DFT results

BS (R-3m); rev-vdW-DF2; exfoliation energy: 18.2 meV/Å^2
MoNS (R-3m), orbitals: Mo N S; r2SCAN+rVV10; exfoliation energy: 25.9 meV/Å^2; relative Mo-s weight at the valence band edge of the isolated layer: 0.00 %; Mo d-orbital contribution to the VBM of an isolated layer: 57 %; relative N-s weight at the valence band edge of the isolated layer: 0.00 %; N p contribution to the monolayer valence band maximum: 22 %; relative S-s weight at the valence band edge of the isolated layer: 0.00 %
lizardite-1T (Mg3Si2O5(OH)4); r2SCAN+rVV10; exfoliation energy: 36.6 meV/Å^2
Sc2SnSe4 (R-3m); r2SCAN+rVV10; exfoliation energy: 17.2 meV/Å^2
ordered WSe1.5S0.5 (P6_3/mmc); r2SCAN+rVV10; exfoliation energy: 22.9 meV/Å^2
Sb8O8BrCl3F4 (P1); r2SCAN+rVV10; exfoliation energy: 15.3 meV/Å^2
HfSeS (P3m1); r2SCAN+D4; exfoliation energy: 13.5 meV/Å^2
Ti2NbTe6 (P-31m); r2SCAN+D4; exfoliation energy: 19.0 meV/Å^2
TmOCl (R-3m); r2SCAN+D4; exfoliation energy: 10.2 meV/Å^2
CrSiS3 (C2/m); r2SCAN+rVV10; exfoliation energy: 20.0 meV/Å^2